Computed values

formula & symmetry & method & transverse speed of sound in a polycrystal [km/s] & elastic Debye temperature [K] \\
\hline
Si4SnGe3 & P-43m, #215 & GFN1-xTB (tight binding) & 2.961 & 341.8 \\